HSE06+D3(BJ) run on Al₃Ga₅Te₃Se₅ (P3m1), +1.2% [112̄0]/[11̄00] shear strain finished: calculated band-gap energy = 1.15 eV
HSE12s run on Gd3AlO (P-4m2) finished: calculated band-gap energy = 0.00 eV
DD-RSH-CAM run on ZnSnSSe (P3m1), biaxial ε_∥ = +2%, (0001) plane finished: calculated band-gap energy = 1.46 eV
r2SCAN run on Zn₂GdGe₂ (I4/mmm) finished: calculated band-gap energy = 0.00 eV